tetragonal Ti2Pd2Ni2InAl in P-4m2, #115, palladium-site iron (FePd), 1 out of 8 / HSEsol / density of states within about 0.4 eV of the Fermi level 0.514 states/eV per atom